Simulation summary

DFT-r2SCAN predicts that Lu$_{3}$AgAu$_{2}$Al$_{3}$ (P$\bar{6}$2m) has a calculated density of 10.27 g/cc, an energy relative to the most stable decomposition products of 5 meV/atom, a cohesion energy of 4.42 eV atom⁻¹ and a DOS(E$_{F}$) of 0.51 per eV per atom.
DFT-PBE gives Ir$_{2}$VAl (Fm$\bar{3}$m) a calculated density of 13.61 g/cc, a cohesion energy of 6.44 eV atom⁻¹ and a DOS(E$_{F}$) of 1.11 per eV per atom.